According to rev-vdW-DF2, GeC [P42/mnm] (remark: without LO-TO splitting) has a highest-frequency Γ mode without LO–TO splitting of 783 cm⁻¹.
According to rVV10, HfSn2S4Se2 [Cm] ((001) biaxial strain, ε = +2.4%) has a volume of 25.4 Å^3/atom.
According to r²SCAN, In4Co4BiSb3 [P-43m] (+2% uniaxial strain along [110], other dimensions held) has a lowest zone-center optical phonon frequency (negative if imaginary) of 55.67 cm⁻¹.
According to PET-MAD-S 1.6 (machine-learned potential), Pd5Zn [P-62m] has a lowest zone-center optical phonon frequency (negative if imaginary) of 80.53 cm⁻¹.
At the optB86b-vdW level, Pt3Cu2 [R-3m] (at 16 GPa) shows a volume of 13.2 Å^3/atom.
According to MACE-MPA-0 (machine-learned potential), LiAgGa2Te4 [I-4] has a volume of 31.2 Å^3/atom.
At the r²SCAN level, Li2MgHgF6 [R3] (uniaxially strained by +1% along [0001]) shows an energy relative to the unstrained structure of 0.225 meV atom⁻¹ and a longitudinal stress in uniaxial tension (+) or compression (−) of 0.640 GPa.
At the PET-OMat-S (machine-learned potential) level, Cu2HgSnS4 [I-42m] (-1% uniaxial strain along [110]) (remark: without LO-TO splitting) shows a highest-frequency Γ mode without LO–TO splitting of 321 cm⁻¹.
At the r²SCAN level, SiC2N4 [Pn-3m] (at 1 GPa) shows a lowest zone-center optical phonon frequency (negative if imaginary) of -98.82 cm⁻¹, a mean high-frequency relative permittivity of 2.476, a n∞ (orientational average) of 1.573 and a birefringence (ne − no) of 0.000.
At the GGA-PBEsol level, Na2CdOTe [P4/mmm] shows an enthalpy of formation of -0.97 eV per atom.
According to r²SCAN, Hf2ZrNbN4 [P-6m2] has an enthalpy of formation of -1.70 eV per atom.
At the GW (G0W0@HSE06) level, CaMg2AsSb [P3m1] shows a computed Eg^dir of 2.127 eV.
According to r²SCAN, LiTiPtGa [F-43m] has a hole eff. mass (directional harmonic avg.) of 0.965 m₀.
According to GGA-PBEsol, MoRh2Zn [P4/mmm] has an enthalpy of formation of -0.33 eV per atom.
At the PET-OMAD-S (machine-learned potential) level, strontium tungstate [P2/c] shows a GH of 39.20 GPa, a Young's modulus (Voigt–Reuss–Hill average) of 101.8 GPa, an E − E(I41/a) of 37.95 meV atom⁻¹, a Poisson's ratio from the Hill-averaged bulk and shear moduli of 0.298, a longitudinal sound velocity vl (polycrystalline) of 4.499 km s⁻¹ and an isotropic aggregate VS of 2.411 km s⁻¹.
At the rev-vdW-DF2 level, BaPdZn2In [Imm2] (at 2 GPa) shows a volume of 23.1 Å^3/atom.
According to r2SCAN+D3(BJ), Te2Se [P63mc] (at 6 GPa) has a lowest zone-center optical phonon frequency (negative if imaginary) of 33.40 cm⁻¹.
According to GGA-PBEsol, Cs3Ga3SbAs2H3 [R3] (remark: doubtful) has a mean high-frequency relative permittivity of 9.080 and a n∞ (orientational average) of 3.013.
At the HSE level, ScNbGe [P4/nmm] shows an electronic DOS in a window of about ±0.2 eV centered on the Fermi energy of 0.772 states/eV per atom.
At the LDA level, WSi5C6 [P3m1] shows an enthalpy of formation of -0.07 eV per atom.
According to r²SCAN, LaPtP [P63/mmc] (in the LaPtAs lattice) has an electronic DOS in a window of about ±0.2 eV centered on the Fermi energy of 0.245 states/eV per atom, a polarization-averaged intraband plasma energy of 1.843 eV, a ħω_p,ab of 2.110 eV, a ħω_p,c of 1.137 eV, a ρ × λ (directional average) of 62.01 10⁻¹⁶ Ω m² and a product of resistivity and electron mean free path in the ab plane of 49.34 10⁻¹⁶ Ω m².
At the GGA-PBEsol level, MgCaScIn [F-43m] shows an elastic Debye temperature θD of 322.9 K.
At the PET-MAD-S 1.6 (machine-learned potential) level, InNbF6 [Fm-3m] shows an enthalpy of formation of -3.00 eV per atom.
According to GGA-PBEsol, La4GeP [P4/mmm] has a product of resistivity and electron mean free path in the ab plane of 19.12 10⁻¹⁶ Ω m², a ρ0λ along c of 19.84 10⁻¹⁶ Ω m², a Poisson's ratio from the Hill-averaged bulk and shear moduli of 0.388, a longitudinal sound velocity vl (polycrystalline) of 3.513 km s⁻¹, an isotropic aggregate VS of 1.501 km s⁻¹ and an elastic Debye temperature θD of 163.9 K.
According to LDA, Sc2In2O [R-3m] (remark: doubtful: it includes the strain energy of another functional's geometry) has an enthalpy of formation of -1.61 eV per atom.
According to HSE, ScInCdSe3 [Cmcm] (remark: doubtful: this method may have relaxed the cell to another structure than the given one) has a bulk elastic modulus of 19 GPa.
According to GGA-PBEsol, Ag2Ga2Te3S [C2] has a computed VBM–CBM gap of 0.38 eV.
According to GGA-PBEsol, Na2Hf2O5 [C2/m] has a lowest zone-center optical phonon frequency (negative if imaginary) of 39.41 cm⁻¹, a mean high-frequency relative permittivity of 3.077 and a n∞ (orientational average) of 1.754.
According to LAK, Ta2PtPd [Cmmm] ((001) biaxial strain, ε = +1.5%) (remark: doubtful) has an energy relative to the unstrained structure of 10.39 meV atom⁻¹.
According to N12, Cu2ZnGeS3Te [Cm] has an enthalpy of formation of -0.33 eV per atom.
According to HSE, Zr2TiPd2In3 [Amm2] (remark: doubtful: the cell isn't fully relaxed) has an electronic DOS in a window of about ±0.2 eV centered on the Fermi energy of 0.409 states/eV per atom, a spin polarization near the Fermi level of 1.73 % and a maximum local spin moment of 0.851 μ_B.
At the r²SCAN level, Sc3S4 [C2/m] shows an electronic DOS in a window of about ±0.4 eV centered on the Fermi energy of 0.301 states/eV per atom.